At the a learned potential (on structures that it relaxed and DFT didn't) level, La<sub>6</sub>AgSb<sub>5</sub> (C2/m, monoclinic) (ion: La, by: vacancy, directions: 1) shows a migration barrier for La by vacancies along the easiest path, by a learned potential of 2.26 eV.